Computed values

optB88-vdW//rev-vdW-DF2 gives the reaction Ni(dmap)2(g) + 5 AlH3(N(CH3)3)(g) → NiAl3(s) + 2 AlH2(dmap)(g) + 5 N(CH3)3(g) + 11/2 H2(g) (dmap: 1-dimethylamino-2-propoxide) (remark: this method missed its lab check, putting depositions too far uphill) an electronic reaction energy of -3.24 eV, a reaction free energy with each gas at 1 bar (200 °C) of -7.50 eV, a reaction free energy with each gas at 1 bar (300 °C) of -8.32 eV and a reaction free energy with each gas at 1 bar (400 °C) of -9.15 eV. r²SCAN+rVV10//rev-vdW-DF2 predicts that the reaction 2 Ni(dmap)2(g) + 9/2 [AlH(CH3)2]2(g) → Ni2Al3(s) + 6 Al(CH3)3(g) + 4 CH3N(CH3)CH2C(CH3)O(g) + 13/2 H2(g) (dmap: 1-dimethylamino-2-propoxide) (remark: this method missed its lab check, putting depositions too far uphill) has an electronic reaction energy of 2.95 eV, a reaction free energy with each gas at 1 bar (200 °C) of -5.80 eV, a reaction free energy with each gas at 1 bar (300 °C) of -7.40 eV and a reaction free energy with each gas at 1 bar (400 °C) of -9.01 eV.